[PBEsol on HSE06 geometries] 4H-silicon carbide, vacancy on the C sublattice paired with vanadium replacing Si, 4H polytype, charge +2, spin 1/2, on the hexagonal site of C and the quasi-cubic site of Si, about Cs symmetry, nucleus: Si with 4 C at 1.88 to 1.90 Å, 3.23 Å from the atom with the most spin, mean of 2 alike (remark: the isotropic part lacks core polarization): isotropic ²⁹Si hyperfine parameter A_iso = -13.0 MHz, anisotropic HF interaction constant b for ²⁹Si (defined by A∥ = a + 2b) = -0.92 MHz
[PBEsol on HSE06 geometries] silicon-I, native Si interstitial paired with a Bi substitutional, charge 0, spin 1/2, about Cs symmetry, nucleus: Si with 4 Si at 2.29 to 2.45 Å and 1 Bi at 3.06 Å, part of the defect, 3.06 Å from the atom with the most spin (remark: the isotropic part lacks core polarization): isotropic ²⁹Si hyperfine parameter A_iso = -7.47 MHz, anisotropic HF interaction constant b for ²⁹Si (defined by A∥ = a + 2b) = -6.15 MHz